DFT results

formula	space group	system	theory	calculated energy band gap [eV]
POF	P21	+3.6% uniaxial strain along [001], other dimensions held	DFT-LDA	3.8
Mg2PbS3	#164	-	B3PW91	2.3